Crystal, Symmetry, Case, Method, Remark, Mg–C distance to the 4 nearest C neighbors [Å], Spring constant along the Mg–C axis for each of the 4 nearest C atoms [eV/Å²], Mg–C distance (5th to 10th nearest C atoms) [Å], Mg–C stretching force constant for the 5th to 10th nearest C atoms [eV/Å²]
C, Fd-3m, "interstitial Mg, charge +2", DFT (PBEsol), "from a small supercell, whose images affect the defect strongly", 1.73, 31.7, 1.91, 15.1